Computed values

| Compound | Symmetry | Theory | Result |
|---|---|---|---|
| copper titanate (CuTiO3) | P-1 | r2SCAN+U | r2SCAN+U BTE phonon MFP at 50% thermal conductivity accumulation at 300 K 46.0 nm; 4-phonon to total scattering rate ratio τ_4ph⁻¹/τ_tot⁻¹ for heat-carrying modes (phonon BTE, r2SCAN+U, 300 K) 11.3 % |
| MgGaC2N4F | P-1 | r2SCANh | calculated energy band gap 4.01 eV |